Simulation summary

- Y3PSe2 [P-3m1, #164]: DFT (r2SCAN) intrinsic resistivity at 300 K 25.3 micro-ohm cm
- TaPdGe2 [P4/nmm, #129]: DFT (r2SCAN) intrinsic resistivity at 300 K 65.8 micro-ohm cm
- LaRh2P2 [I4/mmm]: DFT-PBEsol intrinsic resistivity at 300 K 63.8 micro-ohm cm
- ordered BaZn0.5Cd0.5 [P4/mmm, #123], on the lattice of Ba2ZnIn: DFT-PBEsol intrinsic resistivity at 300 K 25.6 micro-ohm cm
- BaPtAs2 [P2/m, #10]: DFT-PBEsol intrinsic resistivity at 300 K 31.1 micro-ohm cm
- Zr2TiN [Immm, #71]: DFT-PBEsol intrinsic resistivity at 300 K 32.1 micro-ohm cm
- Rh2In3 [P-3m1, #164]: DFT (r2SCAN) intrinsic resistivity at 300 K 15.1 micro-ohm cm
- YAgSi [P63mc], on the lattice of YAgGe: DFT (r2SCAN) (remark: doubtful) intrinsic resistivity at 300 K 50.5 micro-ohm cm
- Ta2HfB6 [P6/mmm, #191]: DFT-PBEsol intrinsic resistivity at 300 K 7.5 micro-ohm cm
- Pd5SnAs [P4/mmm, #123]: DFT (r2SCAN) intrinsic resistivity at 300 K 22.1 micro-ohm cm
- Hf2Ti3N4 [P-3m1, #164]: DFT-PBEsol intrinsic resistivity at 300 K 42.0 micro-ohm cm
- HfZrC [P3m1, #156]: DFT-PBEsol intrinsic resistivity at 300 K 24.0 micro-ohm cm